{"compound": "NbRh6Be5", "space_group": "Immm", "method": "derived from VASP (r2SCAN) and from the RPA on formation and cohesion (on r2SCAN's orbitals)", "RPA formation energy minus that of the density functional [eV/atom]": 0.03}
{"compound": "trigonal W2TeSe3", "space_group": "No. 156", "method": "HSE", "calculated lowest direct bandgap [eV]": 1.47, "calculated band gap with SOC [eV]": 1.18}